CuZnAuSiTe4 [I-4] (temperature: 600, bands: hse06, carriers: electrons, doping: 19) was studied in AMSET without the carriers' screening of phonons (r2SCAN's bands fitted to HSE06's, with spin-orbit coupling), where its rate at which polar phonons scatter electrons in the pure crystal at 600 K equals 26.3 per ps and its Seebeck coefficient with 10¹⁹ electrons per cm³ at 600 K by AMSET equals -278 μV/K. Within Meep, on r2SCAN with the gap of HSE06, DySb3Se6 [P21/m] (gap: HSE06, wavelength: 400, period: 110, width: 33, height: 164) is found to have a wire-grid extinction ratio at 400 nm of 61.1 dB and a wire-grid transmittance at 400 nm of 58 %. Within HSEsol, triclinic Tl$_{2}$Hg$_{4}$AlBr$_{3}$Cl$_{6}$ [#1] is found to have a volume of 32.4 Å³/atom. CuAlGeSiN4 [Pc] was studied in r2SCAN+rVV10, where its density equals 4.97 g/cm³ and its cohesive energy equals 5.30 eV/atom. triclinic AgMoOF$_{5}$ [#2] was studied in the Bethe-Salpeter equation (on r2SCAN's bands), where its binding energy of the lowest singlet exciton by the Bethe-Salpeter equation equals 1.430 eV, its height of the first bright exciton above the lowest singlet equals 542 meV, its separation of the lowest singlet from the first that isn't dark equals 0.000 meV, its total oscillator strength of the first bright exciton equals 0.15 per nm³, its best-polarised oscillator strength of the first bright exciton equals 0.4 per nm³ and its height of the lowest singlet exciton above the lowest triplet equals 33.7 meV. monoclinic MgNb$_{6}$O$_{16}$ [#6] was studied in r2SCAN, where its calculated band gap equals 2.14 eV. rhombohedral HfTi$_{3}$B$_{4}$C$_{2}$ [#160] was studied in r2SCAN, where its density equals 6.71 g/cm³, its energy above competing phases equals 51 meV/atom, its cohesive energy equals 7.07 eV/atom and its states at Fermi level equals 0.10 per eV per atom. hexagonal NaNbO$_{2}$ [#194] was studied in HSE06, where its electronic permittivity equals 7.59, its lowest optical vibration at Γ equals 76 cm⁻¹ and its highest vibration at Γ, with the longitudinal shift equals 721 cm⁻¹. A (011)-oriented surface of orthorhombic TaW$_{2}$Si$_{6}$ [#21] was studied in r2SCAN, where its work function equals 4.69 eV. BiSbPo [P3m1] was studied in r2SCAN+rVV10, where its shear modulus equals 22 GPa and its Young's modulus equals 56 GPa. Within r2SCAN, trigonal Al$_{2}$Si$_{7}$C$_{7}$N$_{2}$ [#156] (temperature: 300, grain: 20) is found to have a lattice thermal conductivity along c at 300 K by the Boltzmann equation in r2SCAN of 194.41 W/(m K). Within PBEsol, triclinic Sn$_{2}$GeTa$_{4}$O$_{13}$ [#1] is found to have a density of 6.99 g/cm³ and an energy above competing phases of 8 meV/atom.